[DFT-r2SCAN] Sr5In3 (space group Fmmm), substitutional zirconium on the strontium site (8-fold site), 1 out of 20: density of electronic states g(E) within roughly 0.4 eV on either side of the Fermi level = 0.947 states/eV per atom
[DFT-PBEsol] In2Te, slab model of the (110) surface, roughly 12 Å in thickness, outermost In sites occupied by Tl: calculated energy band gap = 0.00 eV
[MS-PBEl] In7P3As4 (space group R3m), neutral indium vacancy (site 4 of 7), pure-element reservoirs, 42-atom supercell (remark: doubtful: it includes the strain energy of another functional's geometry): defect formation enthalpy ΔH_f = 3.46 eV
[SOGGA] titanium(III) phosphide (space group I4_1md): density of electronic states g(E) within roughly 0.4 eV on either side of the Fermi level = 0.859 states/eV per atom, spin polarisation in the vicinity of the Fermi level = -3.73 %, maximum atom-resolved spin moment = 0.251 μ_B
[DFT (LDA)] Ir2Ni3 (space group R-3m), (10-11)-oriented surface, slab thickness = 4.5 Å: magnetic moment = 0.46 μB per atom
[DFT (LDA)] TiSn3SAsSe6 (space group Cm), close pair: density of electronic states g(E) within roughly 0.4 eV on either side of the Fermi level = 0.298 states/eV per atom
[r2SCAN+D3(BJ)] Hf3Ta3NbC7 (space group P1): density of electronic states g(E) within roughly 0.4 eV on either side of the Fermi level = 0.258 states/eV per atom
[DFT-r2SCAN] SrZnGe (space group P-6m2): a = 4.288 Å, c lattice constant = 4.646 Å, calculated density = 5.064 g cm⁻³, average nearest-neighbor distance = 2.782 Å, average nearest-neighbor distance around Ge (CN = 3) = 2.476 Å
[DFT-r2SCAN] La3YNi8 (space group Cm), neutral nickel vacancy (site 1 of 4), cell size N_atoms = 36: density of electronic states g(E) within roughly 0.4 eV on either side of the Fermi level = 0.668 states/eV per atom
[r2SCAN+D3(BJ)-ATM] Ba4Ga8PSe15 (space group P2): maximum atom-resolved spin moment = 0.453 μ_B
[r2SCAN+SOC] MgPt2Si2 (space group C2/m), (010)-oriented surface, slab thickness = 3.4 Å: workfunction = 4.55 eV
[r2SCAN+D3(BJ)] CaPd4Ga2Al (space group R-3m), (10-10)-oriented surface, slab thickness = 6.2 Å: workfunction = 3.92 eV
[r2SCAN+D3(BJ)-ATM] Cu3SbTe4 (space group Pmn2_1): average volume per atom = 27.4 Å3/atom
[HSE06+D3(BJ)] Po6Bi4As2Se3 (space group C2/m) (remark: doubtful: it includes the strain energy of another functional's geometry): alloy formation enthalpy from the R-3m parent compounds Po2As2Se and Po2Bi2Se = 21.07 meV atom⁻¹
[N12-SX] calcium aluminum silicon nitride (space group P2_1): electron band mass = 1.02 m0
[HSE12] TaWSSe3 (space group Cm), substitutional vanadium on the tantalum site (next to 1 S and 5 Se), 1 out of 4: total spin magnetic moment of the cell = 1.958 μ_B, maximum atom-resolved spin moment = 1.870 μ_B